First-principles data

| Compound | Space group | System | Theory | CQ(⁶⁹Ga) [MHz] | Integrated spin magnetization in the atom's Voronoi volume [electrons] |
|---|---|---|---|---|---|
| wurtzite GaN | P63mc | Al on Ga's site next to interstitial N, charge 0, spin 1/2, about C1 symmetry, nucleus: Ga with 4 N at 1.91 to 1.95 Å, 5.38 Å from the atom with the most spin | PBEsol on HSE06 geometries | 6.10 | 0.003 |